First-principles data

tetragonal MgZn2S3 (No. 115)
functional: DFT-PBEsol
wavenumber of the lowest-lying optical phonon at the Brillouin zone centre (negative if imaginary): 55.47 cm⁻¹
lattice thermal conductivity at 300 K, averaged over x, y and z: 15.04 W/m-K
lattice contribution to the thermal conductivity normal to the c axis at 300 K: 17.44 W/m-K
lattice thermal conductivity parallel to c (300 K): 10.24 W/m-K
isotropic average of the lattice thermal conductivity tensor at 300 K in the absence of isotopic disorder: 15.84 W/m-K

tetragonal LaZr2Ni (No. 123)
functional: DFT-HSE06
formation enthalpy: 0.03 eV/atom

monoclinic NaMg2InSe3S (No. 8)
functional: DFT-PBEsol
total (electronic + ionic) dielectric constant: 7.6

trigonal SnGe6Si (No. 156)
functional: DFT-PBEsol
formation enthalpy: 0.06 eV/atom